We ran HISS on a neutral H interstitial (H_i) in hexagonal CaAu6Zn6 (P6/mmm) (supercell size: 39 atoms) and found that its average DOS within approximately ±0.4 eV of the Fermi level is 0.261 states/eV per atom.

We ran LDA on a N substitutional on C (N_C) (3-fold site) in monoclinic Y2Cr2C3 (C2/m) (substituted fraction x = 1/12) and found that its average DOS within approximately ±0.4 eV of the Fermi level is 0.621 states/eV per atom.

We ran GGA-PBEsol on Mn4ZrTiSe8 (P-1) and found that its volume per atom is 19.3 Å3/atom.

We ran PET-OMat-S (machine-learned potential) on tetragonal Ti2NbC2N (I4mm) and found that its volume per atom is 10.5 Å3/atom.

When a neutral Sc vacancy in ScAuIn (P-62m) (27-atom cell) is calculated with HSE, the average DOS within approximately ±0.4 eV of the Fermi level is 0.341 states/eV per atom.

We ran SOGGA on a neutral Lu self-interstitial (Lu_i) in rhombohedral Lu3AlO6 (R-3) (supercell size: 40 atoms) and found that its calculated widest gap in the density of states around EF is 2.619 eV and its calculated E_LUMO − E_HOMO is 0.670 eV.

When the (10-10) surface of Hf6AgSb2 (P-62m) (13.3 Å film) is calculated with HSE12s (remark: doubtful: it includes the strain energy of another functional's geometry), the specific surface energy is 1.78 J/m2.

We ran HISS on the rhombohedral RhAl3S6 (11-20) surface (R-3) (slab thickness = 9.0 Å) and found that its calculated direct gap Eg,dir is 1.987 eV.

We ran DD-r²SCANH on Ge5Si7 (Pm) and found that its calculated widest gap in the density of states around EF is 0.903 eV and its calculated E_LUMO − E_HOMO is 0.903 eV.

When a (101) film of Pd4Ag3 (about 8 Å thick ({771} on the underlying cubic axes), with Zn for the outermost Ag) is calculated with GGA-PBEsol, the workfunction is 4.64 eV.

When Cu substituting for Si in Y5Si3 (P63/mcm) (1 in 12) is calculated with HSEsol, the average DOS within approximately ±0.4 eV of the Fermi level is 0.531 states/eV per atom.

We ran HSE on the trigonal GaAl3P2As2 (11-20) surface (P3m1) (slab thickness = 9.8 Å) and found that its calculated direct gap Eg,dir is 2.329 eV.

We ran SCAN on monoclinic Hf4Nb3C7 (C2/m) and found that its average DOS within approximately ±0.4 eV of the Fermi level is 0.263 states/eV per atom.

When neutral antisite Li on the Bi sublattice (Li_Bi) in monoclinic LiSn2BiSe4 (P2/m) (supercell size: 32 atoms) is calculated with r²SCAN, the average outward relaxation of the first-neighbor shell around the defect is -0.036 Å and the largest host-atom relaxation distance is 0.174 Å.

We ran HSE on CrB-type NiB and found that its average DOS within approximately ±0.4 eV of the Fermi level is 0.192 states/eV per atom.

We ran r²SCAN on the cubic Sr2InSn (110) surface (Fm-3m) (slab thickness = 5.6 Å) and found that its specific surface energy is 0.54 J/m2.

We ran HSE on the trigonal Ga6P5As (10-10) surface (P31m) (slab thickness = 11.6 Å) and found that its calculated band gap Eg is 2.12 eV.

When monoclinic Mg3ScAlSiO8 (Cm) is calculated with TPSS (remark: doubtful: it includes the strain energy of another functional's geometry), the ΔH_mix relative to Mg3Sc2SiO8 (Cm) and Mg3Al2SiO8 (Cm) is 25.02 meV per atom.

We ran mBEEF on tetragonal MgY2Se3 (I4/mmm) and found that its average DOS within approximately ±0.2 eV of the Fermi level is 0.286 states/eV per atom.

When orthorhombic MgCdZnTe3 (Imm2) is calculated with GGA-PBEsol, the E_f is -0.52 eV per atom.

When the tetragonal Nb4CrN5 (100) surface (I4/m) (slab thickness = 10.3 Å) is calculated with r²SCAN, the net spin moment is 0.35 μ_B/atom.

We ran SevenNet-0 (machine-learned potential) on orthorhombic Ti5Cu (Cmmm) and found that its bulk modulus B0 is 105 GPa.

We ran HISS on the orthorhombic SrZnOTe (100) surface (Cmc21) (slab thickness = 6.4 Å) (remark: doubtful: it includes the strain energy of another functional's geometry) and found that its specific surface energy is 0.44 J/m2.

We ran HSE on a Mg substitutional on Na (Mg_Na) in monoclinic NaSeAsS (Cc) (substituted fraction x = 1/8) (remark: doubtful: it includes the strain energy of another functional's geometry) and found that its energy of substitution is 0.21 eV.

We ran GGA-PBEsol on CsKTl2Se4 (I422) and found that its harmonic average of the effective mass of holes over crystal directions is 0.550 m0, its GH is 10.34 GPa, its Young's modulus E in the Hill approximation is 26.46 GPa, its ω_max(Γ) of the simulation cell is 190.1 cm^-1, its ΔH_mix relative to KTlSe2 (I4/mcm) and CsTlSe2 (I4/mcm) is 11.45 meV per atom and its νH is 0.280.

When neutral antisite Ti on the In sublattice (Ti_In) (site 1 of 2) in rhombohedral CaIn2TiO6 (R3) (supercell size: 40 atoms) is calculated with r²SCAN+D3(BJ)-ATM, the calculated widest gap in the density of states around EF is 3.437 eV and the calculated E_LUMO − E_HOMO is 0.000 eV.

When tetragonal BaCa2PSb (P4mm) is calculated with r²SCAN, the volume per atom is 38.4 Å3/atom.

When a neutral Ge vacancy (site 4 of 8) in Ge2Si (Cm) (72-atom cell, Ge-rich) is calculated with optB88-vdW (remark: doubtful: it includes the strain energy of another functional's geometry), the defect formation energy is 1.68 eV.

We ran GGA-PBEsol on the neutral K vacancy (V_K) (site 1 of 2) in trigonal K3Ta2FeO9 (P-3m1) (30-atom supercell, referenced to the pure elements) and found that its defect formation energy is 4.30 eV.

When the neutral Sn vacancy (V_Sn) (site 1 of 2) in monoclinic ordered Sn0.25Ge0.75 (C2) (36-atom cell, Sn-rich growth conditions) is calculated with HSE (remark: doubtful: it includes the strain energy of another functional's geometry), the defect formation energy is 3.22 eV.

When a (100) surface slab of Ca2CuFeO3S (thickness of about 8 Å, with substitution of the outermost Fe by Mn) is calculated with GGA-PBEsol, the net spin moment is 0.48 μ_B/atom.

We ran PET-MAD-S 1.6+D3(BJ) (machine-learned potential) on the (11-20) surface of CaMg5P4 (P-3m1) (4.2 Å film) and found that its specific surface energy is 1.05 J/m2.